Computed values

Compound; Symmetry; Method; Result
WFe2Ni2; C2/m; r2SCAN; "σ_abs/V for a small spherical nanoparticle in water at λ = 400–700 nm 9.3 μm²/μm³; σ_abs/V for a small spherical nanoparticle in water at λ = 700–1350 nm 3.2 μm²/μm³"
Cu5Au4Zn intermetallic; C2/m, #12; r2SCAN; (ρλ)_max (worst transport axis) 10.1 ×10⁻¹⁶ Ω m²
lanthanum aluminum telluride La5AlTe4; I4/m, #87; r²SCAN+rVV10; "imaginary part of the dielectric constant due to interband transitions at 0.5 eV 23; imaginary part of the dielectric constant due to interband transitions at 0.75 eV 15; imaginary part of the dielectric constant due to interband transitions at 1 eV 17; imaginary part of the dielectric constant due to interband transitions at 1.25 eV 11; imaginary part of the dielectric constant due to interband transitions at 1.5 eV 9.0; imaginary part of the dielectric constant due to interband transitions at 2 eV 7.4"
lanthanum actinium nitride LaAcN2; R-3m, #166; r2SCAN; "effective mass of holes in the a–b plane 0.65 m0; effective hole mass along the crystallographic c axis 0.66 m0"
KTP-type RbSnO5As; -; r2SCAN; "electron effective mass along the c axis 0.37 m0; effective mass of electrons along the crystallographic b axis 0.40 m0; electron effective mass along [100] 0.42 m0"
barium gold tin germanide Ba2Au3SnGe4; P-4m2, #115; r2SCAN; "electric field gradient V_zz at Ba 3.55 ×10²¹ V/m²; Ba quadrupolar asymmetry parameter η_Q 0.95; magnitude of e²qQ/h at the Ba site 20.3 MHz; highest Ba NQR frequency 11.5 MHz; electric field gradient V_zz at Sn -18.7 ×10²¹ V/m²; Sn quadrupolar asymmetry parameter η_Q 0.00"
Sc4Cd3Al intermetallic; P4/mmm, #123; r2SCAN; "reflectivity at 450 nm 46 %; reflectivity at 550 nm 51 %; reflectivity at 633 nm 54 %; reflectivity at 650 nm 55 %"
hafnium zirconium oxide Hf2ZrO; Cc, #9; r2SCAN; "density of states at the Fermi level with spin-orbit coupling 0.27 per eV per atom; cohesive energy per atom with spin-orbit coupling (SOC) 6.60 eV atom⁻¹"